{"compound": "As (arsenic)", "space_group": "C2/m, #12", "method": "LDA", "density of states within about 0.4 eV of the Fermi level [states/eV per atom]": 0.117, "highest zone-centre vibration of the computed cell [cm⁻¹]": 234.9}